Computed values

HSE06 on r2SCAN geometries run on amorphous InGaZnO4 generated with a cooling rate of 3 K/ps, Ga atom (bonded to 4 O at 1.81 to 1.89 Å), defect-free quenched configuration #4 (remark: such values missed their lab check; a learned potential made the glass) finished: ⁷¹Ga quadrupole coupling constant (C_Q) = 15.1 MHz
r2SCAN run on amorphous Ga2O3, Ga atom (bonded to 5 O; 2.55 Å from the defect) at interstitial H (charge -1; as a hydroxyl; nearest metals Ga at 2.4 Å, Ga at 2.6 Å, Ga at 2.7 Å, Ga at 2.8 Å and Ga at 2.9 Å) (remark: such values missed their lab check; a learned potential made the glass; metals trap two of the electrons, and in HSE06 such forms are almost never as stable as charge +1; includes a lasting rearrangement of the glass) finished: ⁷¹Ga quadrupole coupling constant (C_Q) = 5.8 MHz, asymmetry ηQ of the quadrupole coupling tensor = 0.58
HSE06 on r2SCAN geometries run on amorphous In-Ga oxide (In:Ga = 2:1), Ga atom (bonded to 4 O; 2.86 Å from the defect) at interstitial H (charge -1; as H on metal; nearest metals Ga at 1.5 Å, Ga at 2.6 Å, Ga at 2.9 Å, In at 2.9 Å and In at 3.3 Å) (remark: such values missed their lab check; a learned potential made the glass; usually not the lowest form at this charge; includes a lasting rearrangement of the glass; the sign means little, as η is near 1) finished: ⁷¹Ga quadrupole coupling constant (C_Q) = -14.7 MHz